Calculated properties

[r²SCAN] Tl₂FeIF₄ (P4/mmm): density = 6.75 g/cm³, energy above competing phases = 24 meV/atom, cohesive energy = 3.69 eV/atom
[a learned potential, harmonic, on a structure that the potential relaxed and DFT didn't] PbLaLuS4 (Pnma), element: Pb: lowest optical phonon at Γ (negative if imaginary) by a learned potential = 28 cm⁻¹, highest phonon at Γ without the LO shift by a learned potential = 319 cm⁻¹, lowest phonon among the waves that double the cell (negative if imaginary) by a learned potential = 22 cm⁻¹, most imaginary phonon (negative, or 0 if there is none) by a learned potential = 0 cm⁻¹, top of the phonon spectrum by a learned potential = 322 cm⁻¹, mean phonon frequency by a learned potential = 167 cm⁻¹
[PBE] LiBe3B2 (P6/mmm): density = 1.90 g/cm³, energy above competing phases = 311 meV/atom, cohesive energy = 4.02 eV/atom, states at Fermi level = 0.22 per eV per atom
[r²SCAN] CaMgZnN₂ (P-3m1): formation energy = -0.8 eV per atom
[r²SCAN] V5NiGe2 (I4/mcm), element: Ni: mean screening shift of Ni 2p3/2 = -0.26 eV
[evGW0 from r2SCAN] Na₂TiO₃ (C2/c): least direct gap by evGW0 = 6.89 eV
[r²SCAN] cubic perovskite RbTaO₃ (remark: without LO-TO splitting): highest zone-center phonon = 487 cm⁻¹
[r²SCAN] Hf₆RuBi₂ (P-62m): volume = 22 Å³ per atom
[r2SCAN+rVV10] Cu₂FeGaTe₄ (P-4m2): hole mass in the heaviest direction = 3.71 mₑ, holes' distance to the next band at their edge = 0.00 eV, electrons' least distance to the next band, among the states near their edge = 0.04 eV, holes' least distance to the next band, among the states near their edge = 0.00 eV
[r2SCAN+rVV10] Rb₂Cr₃Se₄ (Cm): electron effective mass = 1.00 electron masses
[r2SCAN+rVV10] GeTe (P4₁), no spin: formation energy = 0.0 eV per atom; vs measured: GeTe (R3m): formation enthalpy = -7.8 kcal/mol, or -0.169 eV/atom (298 K)
[r²SCAN] Sc₂(CN₂)₃ (R-3c): magnetic moment = 0.0 μB per atom